monoclinic Ag2HgSiSe2S2 (C2, #5) was studied in r²SCAN, where its mean atomic volume equals 23.9 Å3/atom.
orthorhombic La4GeP2 (Cmcm, #63) was studied in r2SCAN+rVV10, where its mean atomic volume equals 30.0 Å3/atom.